According to r2SCAN meta-GGA, tetragonal Mg2Pd6Cu (P42/mnm, #136) has a L* value of 80, a redness (a*) of 1, a CIE 1976 b* coordinate of 2 and a C*_ab of 3.